First-principles data

Q: What does r²SCAN+rVV10//rev-vdW-DF2 give for the elementary step CH3CHCHC* → CH3CCHC* + H* on the Al/Cu-terminated θ-CuAl2(101) surface (remark: the same calculation in rev-vdW-DF2 missed its lab check; the surface itself rearranges)?
A: The forward activation barrier from the adsorbed reactant is 1.13 eV.

Q: What does rev-vdW-DF2 give for Ir(acac)2 → Ir(acac) + acac (all species adsorbed on Ir(100)) (acac: acetylacetonate) (remark: this method missed its lab check; the barrier may be far too high, as the path may not begin at the reactant's lowest pose)?
A: The forward activation barrier from the adsorbed reactant is 0.77 eV.